MACE-MPA-0 (machine-learned potential) gives cubic YHF in No. 216 a volume of 14 Å³ per atom.
r²SCAN+rVV10 predicts that orthorhombic WMo3S6Te2 in No. 44 (+1.5% biaxial strain in the (010) plane) has a hole mass (harmonic mean over directions) of 0.872 m_e.
GFN1-xTB (tight binding) predicts that fluorite-type CoSi2 in Fm-3m (-1.6% biaxial strain in the (110) plane) has a lowest optical phonon at the zone centre (negative if imaginary) of 304.2 cm⁻¹.
DFT-PBE gives trigonal TiAgAl in No. 156 (on the lattice of TiCuAl) a bulk modulus of 168 GPa.
DFT-r2SCAN gives rhombohedral LaY in No. 160 (-0.5% biaxial strain in the (0001) plane) a strain normal to the (0001) plane of 0.196 %.
DFT-PBEsol gives tetragonal Sr2HfTiO6 in No. 123 (at 3 GPa) (remark: doubtful) a mean electron effective mass of 0.63 electron masses.
revPBE+D3(BJ) predicts that Ga4PN3 in P-43m has a volume of 13 Å³ per atom.
DFT (LDA) gives tetragonal MgScSe2I in No. 119 a mean electron effective mass of 0.59 electron masses.